Simulation summary

a mean-field microkinetic model on rev-vdW-DF2 (worse than guessing on published processes) run on thermal atomic layer deposition of rhodium on Rh(111) from alternating pulses of Rh(EtCp)(cod) and (CH₃)₂NNH₂, doses: 10 Pa for 2 s then 100 Pa for 10 s, with 5 s purges, cod: 1,5-cyclooctadiene (remark: this model missed its lab check; the model has no sink for the precursor's carbon, so any that stays limits growth; no growth of Rh, with solid C favoured; that may be false, as this functional puts deposition too far uphill) finished: net Rh growth per cycle (100 °C) = 0.00 atoms/nm², net Rh growth per cycle (200 °C) = 0.00 atoms/nm², net Rh growth per cycle (300 °C) = 0.00 atoms/nm², net Rh growth per cycle (400 °C) = 0.13 atoms/nm²